First-principles data

| formula | case | functional | remark | ΔBE(Ru 3d5/2) vs. the substrate peak [eV] |
|---|---|---|---|---|
| pristine RuAl(110) | surface Ru atom (bonded to 6 Al and 4 Ru, and to 2 C of the adsorbate; 0.2 Å above the adsorbate-free surface's top heavy atom; one of 2 alike) beside intact adsorbed phenol, adsorbed at a surface density of 1.00 × 10¹⁴ per cm² | RPBE ΔSCF on r²SCAN+rVV10 geometries | its lab check passed, but had no case like this | 0.21 |